Calculations on W7Nb (space group P4/mmm) with the Boltzmann equation for a metal (r2SCAN, scaled by Ziman's formula, with PBEsol's spin-orbit correction) yield a phonon-limited electrical resistivity at 77 K from the Ziman formula of 0.81 μΩ cm.
Calculations on Tc2TaTi (space group Fm-3m) (spin-orbit: if heavy) with the Boltzmann equation for a metal (r2SCAN, scaled by Ziman's formula, with PBEsol's spin-orbit correction) yield a phonon-limited electrical resistivity at 77 K from the Ziman formula of 1.06 μΩ cm.